| Crystal | Symmetry | System | Functional | Remark | Result |
|---|---|---|---|---|---|
| GaN | - | Fe_Ga-Va_N pair, charge +1, spin 5/2, about Cs symmetry, nucleus: N with 1 Fe at 1.94 Å and 3 Ga at 1.95 to 1.96 Å, 1.94 Å from the atom with the most spin | HSE | - | net p spin on the atom (in its PAW sphere) 0.106 electrons |
| Hf6NiSb2 | P-62m | r2SCAN structure | r2SCAN + spin-orbit coupling + Boltzmann transport with a constant relaxation time | the same calculation in r2SCAN missed its lab check on Hall coefficients for a constant mean free path; so anisotropic that a polycrystal's value can lie far from the mean | ordinary weak-field Hall coefficient at 295 K (negative if electron-like) (field along a) -1.80 ×10⁻¹⁰ m³/C; ordinary weak-field Hall coefficient at 295 K (negative if electron-like) (field along c) 54.3 ×10⁻¹⁰ m³/C; ordinary weak-field Hall coefficient at 295 K (negative if electron-like) (averaged over directions) 16.9 ×10⁻¹⁰ m³/C |